| Compound | Symmetry | System | Theory | Remark | Result |
|---|---|---|---|---|---|
| A-type La2O3 | - | F-Ge pair (FO–GeLa), charge -1, spin 1/2, on the O site with 4 La at a mean 2.39 Å, about C1 symmetry, nucleus: O with 3 La at 2.25 to 2.34 Å, 2.65 Å from the atom with the most spin | HSE06 | this charge is never the stable one | ¹⁷O A_iso -9.65 MHz; ¹⁷O anisotropic hfi parameter (A∥ − a)/2 -6.11 MHz; electric quadrupole interaction constant eQV_zz/h of O-17 -1.29 MHz; asymmetry parameter of the electric-field-gradient (EFG) tensor 0.83; ∫(ρ↑ − ρ↓) dV over the atom's Voronoi cell 0.052 electrons; net s-electron spin within the atom's projector augmented-wave sphere 0.001 electrons |
| alpha-Al2O3 | - | Zr-Zr pair (ZrAl–ZrAl), charge +1, spin 1/2, about D3 symmetry, nucleus: O with 2 Al at 1.86 Å and 2 Zr at 2.16 Å, 2.16 Å from the atom with the most spin, mean of 3 alike | HSE06 | - | ¹⁷O A_iso -6.90 MHz; ¹⁷O anisotropic hfi parameter (A∥ − a)/2 -5.19 MHz; electric quadrupole interaction constant eQV_zz/h of O-17 -2.97 MHz; asymmetry parameter of the electric-field-gradient (EFG) tensor 0.61; ∫(ρ↑ − ρ↓) dV over the atom's Voronoi cell 0.051 electrons; net s-electron spin within the atom's projector augmented-wave sphere 0.001 electrons |
| monoclinic HfO2 | P21/c | Ba on Hf's site next to F on O's site, charge 0, spin 1/2, on the O site with 3 Hf at a mean 2.08 Å, about C1 symmetry, nucleus: O with 1 O at 2.04 Å and 4 Hf at 2.13 to 2.76 Å, with the most spin | r2SCAN on HSE06 geometries | this charge is never the stable one; in a test radical the isotropic part was over 25% off the all-electron value | ¹⁷O A_iso -109 MHz; ¹⁷O anisotropic hfi parameter (A∥ − a)/2 -83.2 MHz |
| cubic O3Y2 | Ia-3 | substitutional Sn impurity at the Y site (SnY), charge -2, spin 1/2, on the Y site with 6 O at a mean 2.28 Å, about C3 symmetry, nucleus: O with 4 Y at 2.25 to 2.32 Å, 5.57 Å from the atom with the most spin, mean of 3 alike | DD-PBE0 on HSE06 geometries | this charge is never the stable one | ¹⁷O A_iso -2.21 MHz; ¹⁷O anisotropic hfi parameter (A∥ − a)/2 -0.41 MHz; electric quadrupole interaction constant eQV_zz/h of O-17 -0.91 MHz; ∫(ρ↑ − ρ↓) dV over the atom's Voronoi cell 0.003 electrons |
| tetragonal O3SrTi | I4/mcm | substitutional Cr impurity at the Ti site (CrTi), charge -1, spin 3/2, about C1 symmetry, nucleus: O with 1 Ti at 1.87 Å, 1 Cr at 1.98 Å and 3 Sr at 2.67 to 2.76 Å, 1.98 Å from the atom with the most spin, mean of 3 alike | HSE06 | some of the distortion may be the host's own; its structure isn't quite that of the measured centre | ¹⁷O A_iso 3.18 MHz; ¹⁷O anisotropic hfi parameter (A∥ − a)/2 0.74 MHz; electric quadrupole interaction constant eQV_zz/h of O-17 -1.81 MHz; asymmetry parameter of the electric-field-gradient (EFG) tensor 0.02; ∫(ρ↑ − ρ↓) dV over the atom's Voronoi cell 0.019 electrons; net s-electron spin within the atom's projector augmented-wave sphere -0.001 electrons |
| HfO4Si | I41/amd | Al-La pair (AlSi–LaHf), charge -1, spin 1/2, about C1 symmetry, nucleus: O with 1 Si at 1.64 Å and 2 Hf at 2.13 to 2.27 Å, 2.59 Å from the atom with the most spin | DD-PBE0 on HSE06 geometries | - | ¹⁷O A_iso -12.7 MHz; ¹⁷O anisotropic hfi parameter (A∥ − a)/2 -3.84 MHz; electric quadrupole interaction constant eQV_zz/h of O-17 3.29 MHz; ∫(ρ↑ − ρ↓) dV over the atom's Voronoi cell 0.020 electrons |
| β-Ga2O3 | C2/m | Hf on Ga's site next to a vacancy of Ga, charge -1, spin 1/2, on the Ga site with 4 O at a mean 1.84 Å and the Ga site with 4 O at a mean 1.84 Å, about Cs symmetry, nucleus: O with 2 Ga at 1.98 to 1.99 Å, with the most spin | PBEsol on HSE06 geometries | this charge is never the stable one | ¹⁷O A_iso -23.8 MHz; ¹⁷O anisotropic hfi parameter (A∥ − a)/2 -106 MHz; electric quadrupole interaction constant eQV_zz/h of O-17 -10.3 MHz; ∫(ρ↑ − ρ↓) dV over the atom's Voronoi cell 0.740 electrons |
| baddeleyite (O2Zr) | - | substitutional Fe impurity at the Zr site (FeZr), charge -2, spin 2, about C1 symmetry, nucleus: O with 2 Zr at 1.99 to 2.07 Å and 1 Fe at 2.11 Å, 2.11 Å from the atom with the most spin | DD-PBE0 on HSE06 geometries | - | ¹⁷O A_iso -9.76 MHz; ¹⁷O anisotropic hfi parameter (A∥ − a)/2 -1.45 MHz; electric quadrupole interaction constant eQV_zz/h of O-17 -1.03 MHz; ∫(ρ↑ − ρ↓) dV over the atom's Voronoi cell 0.037 electrons |
| anatase (O2Ti) | - | substitutional Ni impurity at the Ti site (NiTi), charge +2, spin 1, about C2 symmetry, nucleus: O with 1 Ni at 1.84 Å and 2 Ti at 1.98 to 1.99 Å, 2.59 Å from the atom with the most spin, mean of 2 alike | DD-PBE0 on HSE06 geometries | a lower, rearranged state exists | ¹⁷O A_iso -0.43 MHz; ¹⁷O anisotropic hfi parameter (A∥ − a)/2 -3.30 MHz; electric quadrupole interaction constant eQV_zz/h of O-17 -7.75 MHz; ∫(ρ↑ − ρ↓) dV over the atom's Voronoi cell 0.008 electrons |
| ordered Hf0.5Zr0.5O2 | Pc | Mg-Sr pair (MgHf–SrHf), polar orthorhombic phase, Hf and Zr in alternate (001) planes, charge -1, spin 1/2, about C1 symmetry, nucleus: O with 1 Hf at 2.09 Å, 2 Zr at 2.10 to 2.20 Å and 1 Mg at 2.31 Å, 2.85 Å from the atom with the most spin | HSE06 | this charge is never the stable one | ¹⁷O A_iso -5.60 MHz; ¹⁷O anisotropic hfi parameter (A∥ − a)/2 -2.63 MHz; electric quadrupole interaction constant eQV_zz/h of O-17 -1.04 MHz; asymmetry parameter of the electric-field-gradient (EFG) tensor 0.06; ∫(ρ↑ − ρ↓) dV over the atom's Voronoi cell 0.014 electrons; net s-electron spin within the atom's projector augmented-wave sphere 0.001 electrons |
| rutile GeO2 | P42/mnm | F-vacancy pair (FO–VO), charge 0, spin 1/2, about C2v symmetry, nucleus: O with 3 Ge at 1.87 to 1.92 Å, 3.48 Å from the atom with the most spin, mean of 4 alike | PBEsol on HSE06 geometries | - | ¹⁷O A_iso -4.05 MHz; ¹⁷O anisotropic hfi parameter (A∥ − a)/2 -0.22 MHz; electric quadrupole interaction constant eQV_zz/h of O-17 7.75 MHz; ∫(ρ↑ − ρ↓) dV over the atom's Voronoi cell 0.001 electrons |
| zircon (O4SiZr) | - | vacancy-vacancy pair (VO–VO), charge +1, spin 1/2, about C2v symmetry, nucleus: O with 1 Si at 1.63 Å and 2 Zr at 2.16 to 2.24 Å, 3.52 Å from the atom with the most spin, mean of 4 alike | PBEsol on HSE06 geometries | - | ¹⁷O A_iso -2.09 MHz; ¹⁷O anisotropic hfi parameter (A∥ − a)/2 -1.48 MHz; electric quadrupole interaction constant eQV_zz/h of O-17 -2.24 MHz; ∫(ρ↑ − ρ↓) dV over the atom's Voronoi cell 0.018 electrons |
| quartz (O2Si) | P3221 | S-Zr pair (SO–ZrSi), charge +1, spin 1/2, about C1 symmetry, nucleus: O with 2 Si at 1.61 to 1.62 Å, 3.24 Å from the atom with the most spin | r2SCAN on HSE06 geometries | in a test radical the isotropic part was over 25% off the all-electron value | ¹⁷O A_iso -9.24 MHz; ¹⁷O anisotropic hfi parameter (A∥ − a)/2 -2.70 MHz |
| MgO | Fm-3m | Ga on Mg's site next to Ti on Mg's site, charge 0, spin 1/2, about C2v symmetry, nucleus: O with 5 Mg at 2.10 to 2.14 Å and 1 Ti at 2.11 Å, 2.11 Å from the atom with the most spin, mean of 2 alike | PBEsol on HSE06 geometries | this charge is never the stable one | ¹⁷O A_iso 1.40 MHz; ¹⁷O anisotropic hfi parameter (A∥ − a)/2 -4.88 MHz; electric quadrupole interaction constant eQV_zz/h of O-17 1.13 MHz; ∫(ρ↑ − ρ↓) dV over the atom's Voronoi cell 0.035 electrons |